Simulation summary

Task: estimate the B2GP-PLYP-D3(BJ)//ωB97X-D3(BJ) result for gaseous GaMe2(NMe2) (name: (dimethylamido)dimethylgallium) (remark: not checked against measurements; the ion is at best metastable).
Answer: adiabatic electron affinity (EA_a) -0.25 eV and vertical detachment energy (VDE) of the anion 0.56 eV

Q: What does r²SCAN give for arsenic at the aluminum position in α-alumina?
A: The N_unpaired (q = +2) is 0.0, the N_unpaired (q = 0) is 0.0, the N_unpaired (q = -1) is 1, the N_unpaired (q = -2) is 0.0, the N_unpaired (q = -4) is 0.0 and the m_loc(As), q = -1, PAW-sphere projection is 0.45 μB.

Q: What does r2SCAN+rVV10 give for a C atom (in C6H17HfN2O; bonded to 3 H and C; one of 2 alike) of the adsorbed product of the step O-Hf(NEtMe)3* + H2O → O-Hf(NEtMe)2(OH)* + HNEtMe (earlier: Hf(NEtMe)4 binds at O-H and loses NEtMe as HNEtMe) on hydroxylated m-HfO₂(-111) slab with 2.3 singly coordinated and 2.3 bridge-bonded OH groups per nm² of surface (coverage 0.76 per nm²) (remark: the product may have lower forms)?
A: The bond length d(C-H) is 1.09 Å, the d(C–C) is 1.53 Å and the vertical offset Δz from the highest non-H atom of the pre-adsorption surface is 3.6 Å.

Task: estimate the r²SCAN result for As on Si's site next to N on Si's site in diamond cubic Si in Fd-3m (charge 0, C3v symmetry, local vibrational mode: the only one, 2-fold degenerate).
Answer: mode kinetic energy fraction on the defect N 0.79, fraction of the mode's kinetic energy on a Si atom 1.83 Å from the defect's N atom (largest fraction among 3 such atoms) 0.07, kinetic energy fraction of the mode localized on the 2nd largest contributor of the 3 Si neighbors at 1.83 Å from the defect N 0.07 and 3rd largest fractional contribution to the mode kinetic energy among the 3 Si neighbors 1.83 Å away from the N of the defect 0.07

Q: What does ωB97M-V//ωB97X-D3(BJ) give for dissociative electron attachment to gas-phase Fe(CO)₂(NO)₂ forming NO⁻ and Fe(CO)₂(NO) (remark: not checked against measurements; spin-contaminated)?
A: The thermochemical threshold at 0 K is 1.46 eV.

Task: estimate the TASK on r2SCAN geometries result for Bi-substituted GaAs (F-43m, 1.56% Bi occupancy on the As site, 3.4×10²⁰ cm⁻³) (periodic array of neutral dopants, at the undoped r2SCAN lattice, no spin-orbit coupling) (remark: the same calculation in HSE06 missed its lab check).
Answer: calculated doped-minus-undoped band gap difference using the host-like band edges -0.051 eV

Q: What does a collision-limit estimate on PBE0-D3(BJ) give for the gas-phase reaction Al(OSiMe3)3 → Al(OSiMe3)2 + OSiMe3 (remark: not checked against measurements)?
A: The log₁₀ of the upper-bound high-pressure-limit rate coefficient in s⁻¹ at 200 °C is -38.7, the log₁₀ of the upper-bound high-pressure-limit rate coefficient in s⁻¹ at 300 °C is -28.3 and the log₁₀ of the upper-bound high-pressure-limit rate coefficient in s⁻¹ at 400 °C is -21.0.

Task: estimate the r²SCAN result for an O atom (bonded to 3 In; to 4 In without the defect; 3.44 Å from the defect) at interstitial H (charge +1; as a hydroxyl; nearest metals Ga at 2.5 Å, Zn at 2.6 Å, In at 2.7 Å, In at 2.9 Å and In at 3.1 Å) in amorphous In-Ga-Zn-O (In:Ga:Zn = 3:1:1) (remark: such values missed their lab check; a learned potential made the glass).
Answer: C_Q(¹⁷O) 3.21 MHz and quadrupolar asymmetry parameter ηQ 0.34

Q: What does HSE06 + Boltzmann transport with a constant mean free path give for monoclinic chromium diphosphide in C2/m (r2SCAN structure, axes b < c < a) (remark: not checked against measurements)?
A: The transverse orbital magnetoresistance Δρ/ρ at Bλ = 100 T nm (averaged over three axes) is 0.47 %, the transverse orbital magnetoresistance Δρ/ρ at Bλ = 1000 T nm (averaged over three axes) is 32 %, the orbital Δρ/ρ (B ∥ I, three-axis average, Bℓ = 100 T nm) is 0.17 % and the orbital Δρ/ρ (B ∥ I, three-axis average, Bℓ = 1000 T nm) is 6.2 %.

Q: What does HSE06 on r2SCAN geometries give for an O atom (bonded to 1 In, 1 Ga and 2 Zn; 2.83 Å from the defect) at an O vacancy (charge +2; the missing O was bonded to 4 In; nearest metals In at 2.3 Å, In at 2.3 Å, In at 2.6 Å, In at 2.6 Å and In at 3.3 Å) in amorphous In-Ga-Zn-O (In:Ga:Zn = 4:2:3) (remark: such values missed their lab check; a learned potential made the glass)?
A: The C_Q(¹⁷O) is -3.46 MHz.

Task: estimate the r2SCAN-D4//ωB97X-D3(BJ) result for the vapor-phase elimination of atomic H from SnHI to give SnI (remark: not checked against measurements).
Answer: bond dissociation energy D_0 2.41 eV

Q: What does r²SCAN give for an O atom (bonded to 2 In and 1 Zn; to 3 In and 1 Zn without the defect; 2.45 Å from the defect) at interstitial H (charge -1; as H on metal; nearest metals Zn at 1.7 Å, In at 1.7 Å, Zn at 2.5 Å, In at 3.1 Å and In at 3.3 Å) in amorphous In-Ga-Zn-O (In:Ga:Zn = 5:1:3) (remark: such values missed their lab check; a learned potential made the glass; usually not the lowest form at this charge; the sign means little, as η is near 1)?
A: The C_Q(¹⁷O) is 3.38 MHz and the quadrupolar asymmetry parameter ηQ is 0.98.

Task: estimate the r2SCAN+rVV10//rev-vdW-DF2 result for the reaction Ru(chd)(CO)2* → Ru(CO)2* + chd* on Ru(10-11) (chd: 1,3-cyclohexadiene) (remark: the same calculation in rev-vdW-DF2 missed its lab check; only an estimate, as no saddle converged).
Answer: forward barrier Ea,fwd, referenced to the adsorbed reactant 0.75 eV

Q: What does r²SCAN give for an O atom (bonded to 1 In, 1 Ga and 2 Zn; 3.86 Å from the defect) at interstitial H (charge -1; as H on metal; nearest metals Zn at 1.6 Å, In at 1.8 Å, Ga at 2.5 Å, Zn at 3.0 Å and In at 3.2 Å) in a-InGaZnO₄ (cooling rate 270 K/ps) (remark: such values missed their lab check; a learned potential made the glass; usually not the lowest form at this charge)?
A: The C_Q(¹⁷O) is -2.16 MHz and the quadrupolar asymmetry parameter ηQ is 0.70.

Task: estimate the r2SCAN+rVV10 result for the reaction Ge-S + HF → Ge-F + H-S of one molecule with one Ge-S bond in GeS₂ glass (at one 2.23 Å bond picked as typical, with the attacked Ge bonded to 4 S, and the leaving S to 2 Ge at an angle of 109° to the bond, at the transition state) (remark: a learned potential made the glass).
Answer: imaginary normal-mode frequency with the remainder of the glass matrix immobilized 399 1/cm, Ge–S distance (attacked atom to leaving atom) 2.57 Å, distance between the attacked Ge and the F of the molecule 2.06 Å, F–H distance (F from the molecule, H the transferred atom) 1.13 Å and separation between the departing sulfur and the hydrogen being transferred 1.64 Å

Task: estimate the binary-encounter-Bethe (BEB) theory on Hartree-Fock orbitals with an ωB97M-V threshold result for gaseous TiS (name: titanium monosulfide) (remark: not checked against measurements; Hartree-Fock's electronic state may differ from DFT's).
Answer: total electron-impact ionization cross section Q_ion(50 eV) 9.40 Å², total electron-impact ionization cross section Q_ion(70 eV) 9.16 Å², total electron-impact ionization cross section Q_ion(100 eV) 8.40 Å², total electron-impact ionization cross section Q_ion(200 eV) 6.24 Å², total electron-impact ionization cross section Q_ion(500 eV) 3.53 Å² and total electron-impact ionization cross section Q_ion(1000 eV) 2.11 Å²